compound & space group & system & method & electron affinity [eV] & measured \\
\hline
monoclinic Bi$_3$SbTe$_6$ & Cm & two-dimensional structure, 2 layers thick & DFT-LDA & 4.45 & - \\
rocksalt ZnO & Fm$\bar{3}$m & (001) surface, 10.7 Å thick film & PBE+D3(BJ) & 4.25 & ZnO (wurtzite, P63mc): electron affinity = 4.35 eV \\
tetragonal GeSiO$_4$ & I4$_1$md & (110) surface, 8.6 Å thick film & DFT (PBE) & 5.39 & - \\
rhombohedral Hg$_2$Mg$_3$S$_4$Se & R3m & (11$\bar{2}$0) surface, 4.1 Å thick film & RPBE & 3.33 & - \\
rhombohedral Sb$_2$Te$_3$ & R$\bar{3}$m & two-dimensional structure, 1-layer slab & DFT-LDA & 4.45 & - \\
hexagonal Mg$_2$Cl$_3$Br & P$\bar{6}$m2 & (11$\bar{2}$0) surface, 4.3 Å thick film & HSE03 & 3.11 & - \\
ottemannite Sn$_2$S$_3$ & - & (010) surface, 3.8 Å thick film & DFT (PBE) & 3.48 & Sn2S3 (Pnma): electron affinity = 3.56 eV (single crystal, 300 K, XPS and IPES) \\
3R-WS$_2$ & R3m & two-dimensional structure, 1-layer slab & vdW-DF-cx & 3.83 & - \\